Computed values

## ZrTa₂AlC₂ (P6₃/mmc, #194), neutral zirconium-on-aluminum antisite defect, cell size N_atoms = 48
HSE results
remark: doubtful: the average over energy may be far from the value at the Fermi level itself, and can even change the other way
density of electronic states g(E) within roughly 0.4 eV on either side of the Fermi level: 0.253 states/eV per atom

## SnHgS₂ (P-3m1, #164), (11-20) facet, 10.9 Å thick film
HSEsol results
theoretical band-gap energy: 0.00 eV

## TaWMo2Se8 (Cm), neutral Mo-on-Se antisite (site 8 of 8), 24-atom cell
r2SCAN+rVV10 results
density of electronic states g(E) within roughly 0.4 eV on either side of the Fermi level: 0.101 states/eV per atom

## CaF2-type nickel disilicide, chromium on the nickel site, on 1 of 16 sublattice sites
r²SCAN results
remark: doubtful
substitution energy E_sub: 0.67 eV

## GdZnAsO (P4/nmm), (100) surface, 3.9 Å film
r²SCAN results
largest on-site spin moment: 6.880 Bohr magnetons

## Rh₃Pt₁₃ (Amm2, #38), neutral platinum vacancy (site 2 of 7), cell size N_atoms = 32
vdW-DF results
density of electronic states g(E) within roughly 0.4 eV on either side of the Fermi level: 1.577 states/eV per atom

## ordered BaMg₀.₇₅Cd₀.₂₅ (Im-3m, #229)
r²SCAN results
bulk elastic modulus: 18 GPa

## LaCu₂F₆ (C2/m, #12), (110) facet, 7.4 Å thick film
HSE results
net magnetization: 0.11 μB per atom

## ordered Mg₀.₅Zn₂.₅Hf₂ (P4/mmm, #123), (110) facet, 4.6 Å thick film
HSE results
E_vac − E_F: 4.00 eV

## CsC₂N₅ (C2/c, #15), germanium on the carbon site (2-fold site), on 1 of 8 sublattice sites
MS-B86bl results
remark: doubtful: it includes the strain energy of another functional's geometry
substitution energy E_sub: 3.36 eV

## HfSn₂GeO₈ (Cmmm, #65), (100) facet, 9.9 Å thick film
r²SCAN results
E_vac − E_CBM: 5.54 eV

## BaPo (Fm-3m)
r²SCAN results
bulk elastic modulus: 28 GPa

## InGaAs2 (P-4m2)
r2SCAN+D3(BJ)-ATM results
theoretical band-gap energy: 0.41 eV
experimental value: Ga0.5In0.5As (alloy): band gap = 0.8 eV (polycrystal, 100 K, direct, n = 5e16 to 2.5e18 cm-3, photoconductivity)

## V₃GaC₂ (P6₃/mmc, #194), germanium on the gallium site, on 1 of 8 sublattice sites
HSE results
remark: doubtful: it includes the strain energy of another functional's geometry
substitution energy E_sub: 0.33 eV

## demicheleite-(Cl) (bismuth sulfochloride), neutral bismuth self-interstitial, 24 atoms per supercell, pure elements as reference
rev-vdW-DF2 results
defect formation energy: 2.25 eV

## L12 Pu₃Ga, (111) facet, 5.1 Å thick film
r²SCAN results
remark: not the ground state
E_vac − E_F: 2.97 eV